Computed values

crystal	case	method	signed vertical distance of Ag above the clean slab's top atoms [Å]	Ag off-centering distance [Å]	nearest-neighbor Ag–Si distance [Å]	nearest-neighbor Ag–Ti distance [Å]	Bader charge on Ag [e]	maximum host-atom displacement Δr_max [Å]
substitutional Ag at the Ti site 3.1 Å below the Si/Ti-terminated TiSi(210) surface	axes b < c < a	rev-vdW-DF2	-2.87	0.28	2.60	2.86	-0.30	0.28